Calculated properties

## Ag$_7$Cd (Fm-3m)
a learned potential results
cost of the cheapest exchange of two atoms by a learned potential, in cells that it relaxed and DFT didn't: 0.01 eV
height of the lowest other order in the smallest cells, or in any if it lies clearly below the crystal, by a learned potential, in cells that it relaxed and DFT didn't: 0.0 meV per atom